Relaxed structures from a DFT study of GaAlAs2 (P-4m2) with Be on 6.25% of the Al sites (6.8×10²⁰ cm⁻³); ordered alloy, periodic array of neutral dopants, at the undoped r2SCAN lattice

They can include metastable forms, forms that only their symmetry keeps from distorting, and reference structures, such as a clean host or a free molecule. Many lattices were held, and may come from another functional.

A doped cell (15 Al, 32 As, 1 Be and 16 Ga atoms), relaxed in r2SCAN on the undoped crystal's lattice:
64
Lattice="8.0284 8.0284 0 -8.0284 8.0284 0 0 8.0284 11.3381" pbc="T T T"
Ga 0.013 0.045 0.04
Ga -4.012 4.018 0.003
Ga 0.012 3.971 0.04
Ga -0.003 8.025 0.001
Ga 4.017 8.024 0.004
Ga -4.023 8.075 0.042
Ga -4.022 11.997 0.042
Ga -0.003 12.049 0.001
As -4.017 6.028 1.424
As 0.005 6.016 1.423
As 4.011 6.013 1.425
As -0.012 10.037 1.424
As 4.03 10.035 1.426
As 0.005 14.057 1.425
As 0.125 2.008 1.513
As -4.135 10.035 1.514
Al -2.006 6.02 2.836
Be -6.022 10.036 2.835
Al -2.053 10.035 2.812
Al 2.008 10.037 2.834
Al 6.071 10.034 2.814
Al -2.006 14.049 2.836
Al 2.008 5.975 2.855
Al 2.009 14.098 2.855
As -2.013 8.033 4.244
As 2.008 8.017 4.243
As -6.018 11.92 4.153
As -2.013 12.036 4.246
As 6.029 12.036 4.246
As 2.007 12.057 4.246
As -1.998 16.06 4.246
As 2.01 16.181 4.154
Ga -4.057 8.04 5.627
Ga -7.98 12.034 5.625
Ga -4.058 12.033 5.628
Ga 0.048 16.07 5.627
Ga -0.004 8.026 5.666
Ga -0.005 12.047 5.668
Ga 4.019 12.047 5.668
Ga -4.009 16.055 5.666
As 0.006 6.009 7.08
As -4.013 10.036 7.08
As 0 10.036 7.091
As 4.017 10.035 7.09
As -4.017 14.038 7.08
As 0.006 14.065 7.08
As 4.012 14.065 7.08
As 0.003 18.067 7.079
Al -2.012 10.036 8.505
Al 2.009 10.035 8.51
Al -2.005 14.049 8.502
Al 2.009 14.043 8.504
Al -6.02 14.055 8.505
Al 6.024 14.051 8.503
Al -1.999 18.063 8.503
Al 2.008 18.063 8.494
As -1.995 12.04 9.928
As 2.01 12.039 9.926
As -6.018 16.059 9.926
As -2.019 16.059 9.925
As 2.008 16.056 9.915
As 6.035 16.061 9.928
As -2.019 20.068 9.924
As 2.008 20.069 9.916
